Simulation summary

r2SCAN+rVV10 gives an Y_Sc center in ScNi4As2 [P42/mnm, #136] (1-in-4 replacement) a substitution energy E_sub of -0.29 eV.

PBEsol gives Ta4Re2MoIr [Pmmm] a transverse sound velocity v_t of the polycrystalline aggregate of 2.703 km/s and a θ_D from elastic constants of 356.7 K.

optPBE-vdW gives the (110) facet of TiTa2Te4 [C2/m, #12] (3.5 Å thick film) an electron work function of 4.33 eV.

r²SCAN gives the (100) facet of LaNi9In2 [P4/mbm, #127] (12.3 Å thick film) a total magnetic moment per atom of 0.32 μ_B/atom.

PBEsol gives a Ta_Y center (site 4 of 4) in Ba3Y4O9 [R3, #146] (8.33% Ta-doped) a lattice parameter a of 6.015 Å, a length of lattice vector c of 25.23 Å, a mean dopant-site bond length (CN = 6) of 2.015 Å and a change in average atomic volume of -1.315 %.

r2SCAN+rVV10 gives Nb3WAl2C2 [P3m1] an average DOS within approximately ±0.4 eV of the Fermi level of 0.356 states/eV per atom.

SevenNet-0+D3(BJ) (machine-learned potential) predicts that Hf2ZrSn2S10 [Cm, #8] has a lowest zone-center optical phonon frequency (negative if imaginary) of 34.28 cm⁻¹.

TASK gives Ba2NbSnO6 [Fm-3m, #225] a reflectivity at 589 nm of 5.632 %, a n(589 nm) of 1.621, an extinction coefficient κ (λ = 589 nm) of 0.031, a n(193 nm) of 1.636 and an extinction coefficient κ (λ = 193 nm) of 1.453.

PET-OMat-S+D3(BJ) (machine-learned potential) predicts that Sb2SSe2 [R-3m, #166] has an incompressibility of 37 GPa.

r2SCAN+rVV10 predicts that SrAuAl [Pnma, #62] has an average DOS within approximately ±0.4 eV of the Fermi level of 0.435 states/eV per atom.

optPBE-vdW gives the (010) facet of ordered Hg0.2Zn0.8S0.6Te0.4 [Cm, #8] (8.1 Å thick film) a VBM depth below vacuum of 5.76 eV.

MS-PBEl gives an Ar_i^{×} center in Pb2GeBr6 [P-31m, #162] (27-atom simulation cell) a calculated largest energy gap near the Fermi level of 2.506 eV and a calculated energy separation between the highest filled and lowest empty states of 2.506 eV.

LDA gives the (110) facet of ordered Hf0.25Zr0.25Ti0.5N [P4mm, #99] (6.6 Å thick film) an electron work function of 2.67 eV.

r2SCAN+SOC predicts that an Ag_i^{×} center in Ba2MgAg3Zn4 [P-4m2, #115] (30-site supercell, all Δμ = 0 relative to the elemental phases) (remark: doubtful: it includes the strain energy of another functional's geometry) has a formation energy E_f of 0.49 eV.

PBEsol predicts that a neutral H interstitial in Hf2Ir5Pt [Pbam] (32-atom cell) has an average DOS within approximately ±0.4 eV of the Fermi level of 0.533 states/eV per atom.

TASK gives the (001) facet of TlCl [Fm-3m, #225] (19.0 Å thick film) a VBM depth below vacuum of 5.90 eV.